DFT results

HSE predicts that the (01-15) surface plane of rhombohedral B2GeNi2O6 (R-3, #148) (O-terminated, with NiBO2 beneath, from the bulk band edges) has an E_vac − E_CBM of 2.23 eV.

HSE predicts that the (001) surface plane of orthorhombic dysprosium ferrite (Pnma, #62) (terminated by 2 O, with O beneath, from the bulk band edges) (remark: 4f levels left out) has an E_vac − E_CBM of 2.91 eV.

HSE predicts that the (100) surface plane of monoclinic NaFe(SO4)F·2H2O (P2_1/m, #11) (terminated by 2 H, with Na beneath, from the bulk band edges) has an E_vac − E_CBM of 1.19 eV.

HSE predicts that the (011) surface plane of monoclinic Mn(H2PO4)2·2H2O (P2_1/c, #14) (terminated by half a plane of H4O2, with O, PO, H, HO, O, half a plane of H4O2 and H beneath, from the bulk band edges) has an E_vac − E_CBM of 0.41 eV.

r²SCAN predicts that the (101) surface plane of tetragonal Al2GeSe (I-42d, #122) (terminated by half a plane of Al, with Se beneath, from the bulk band edges) has an E_vac − E_CBM of 3.60 eV.

HSE predicts that the (001) surface plane of monoclinic ordered Ga0.125Al0.875N (Cm, #8) (GaAlN2-terminated, with Al2N2 beneath, from the bulk band edges) has an E_vac − E_CBM of 1.46 eV.

HSE predicts that the (20-1) surface plane of jeppeite (potassium hexatitanate) (terminated by K (out of KO), with O, O (out of KO) and Ti beneath, from the bulk band edges) has an E_vac − E_CBM of 1.45 eV.

r²SCAN gives the (0001) surface of RbPbIO6 (P6322) (ending in half a plane of Rb over 3 O, from the bulk band edges) an E_vac − E_CBM of 3.31 eV.